First-principles data

At the r2SCAN+U level, Mg2MnO4 [P4122, No. 91] shows a mean field temperature of 43 K, a Curie Weiss temperature of 43 K, a magnon bandwidth of 14 meV, a spin wave stiffness of 0.42 meV Å² and an exchange stiffness of 0.01 pJ/m.

At the r2SCAN+U+rVV10 level, FeC2O4·2H2O [C2/c] shows a mean field temperature of 15 K and a Curie Weiss temperature of -15 K.